We ran HSE06 hybrid DFT on Cs<sub>2</sub>SrCaCl<sub>6</sub> (Fm-3m, no. 225) and found that its theoretical minimum direct band gap is 6.491 eV.

We ran HSE06 hybrid DFT on Pb<sub>2</sub>ZnO<sub>2</sub>I<sub>2</sub> (C2/m, no. 12) (using the Pb<sub>2</sub>CdO<sub>2</sub>I<sub>2</sub> cell parameters) and found that its theoretical minimum direct band gap is 3.277 eV.

We ran HSE06 hybrid DFT on Bi2SiO5 (Cmc21) (-3% uniaxial strain along [100]) and found that its theoretical minimum direct band gap is 3.840 eV.

When Cs<sub>2</sub>KIrH<sub>6</sub> (Fm-3m, no. 225) is calculated with r2SCAN meta-GGA, the theoretical minimum direct band gap is 3.130 eV.